## clean Ru(0001) surface, reaction Ru(EtCp)2 → C14H17Ru* + H* (by C-H scission; Ru(EtCp)2 = bis(ethylcyclopentadienyl)ruthenium) at a full inhibitor layer of hexamethyldisilazane (bound by SiMe3(NHSiMe3) → Si2C6H18N* + ½ H2; 1.9 per nm²), 1.57 nm² supercell
r2SCAN+rVV10 results
reacting C···H separation at the transition state: 1.58 Å
reacting H···Ru separation at the transition state: 2.64 Å
reacting C···Ru separation at the transition state: 2.33 Å

## clean W(110) surface, reaction Hf(NMe2)4 → C8H23HfN4* + H* (by C-H scission; Hf(NMe2)4 = tetrakis(dimethylamido)hafnium) at a full inhibitor layer of 1,2,4-triazole (bound by triazole → C2H3N3*; 2.7 per nm²), 1.48 nm² supercell
r2SCAN+rVV10 results
reacting C···H separation at the transition state: 1.66 Å
reacting H···W separation at the transition state: 2.96 Å
reacting C···W separation at the transition state: 3.12 Å